Calculated properties

clean Ge(111)-2×2 adatom surface, reaction AlCl3(g) → AlCl2* + Cl* (dissociative adsorption; AlCl2 goes to the Ge rest atom and Cl to the Ge adatom) at an adatom and the nearest rest atom (bare Ge and bare Ge), 1.66 nm² simulation cell; r2SCAN+rVV10 (remark: the saddle may be that of another motion); transition-state interatomic distance of the Al–Ge bond made in the reaction: 2.44 angstrom; transition-state interatomic distance of the Cl–Ge bond made in the reaction: 2.21 angstrom; TS bond length of the Al–Cl bond that is cleaved: 3.87 angstrom; lower bound on the size of the imaginary frequency along the reaction coordinate at the TS: 25 1/cm